Calculated properties

polar o-phase (Pca21) HfO2 (011) film with 8 layers of metal ions and vacuum on both sides, bare slab, polar direction along c by one-shot HSE06 on r2SCAN+rVV10 orbitals and geometries (remark: not checked against measurements; it may have no barrier to the lower form; only metastable; the k-mesh can miss a band edge) → electron affinity χ of the positively poled surface, referenced to the bulk conduction band minimum -0.20 eV, χ (bulk CBM, P⁻ surface) 1.86 eV
α-cristobalite SiO2(101) surface with 4.9 single silanol groups per nm², C atom (in a molecule with no bond to the surface; bonded to 3 H and N; one of 4 alike) of intact adsorbed tetramethylethylenediamine, adsorbed at an areal density of 0.61/nm² by r2SCAN ΔSCF on r2SCAN+rVV10 geometries (remark: its lab check passed, but had no case like this) → C 1s BE (vs. E_vac of the adsorbate-free surface, one-point calibration to experiment) 291.79 eV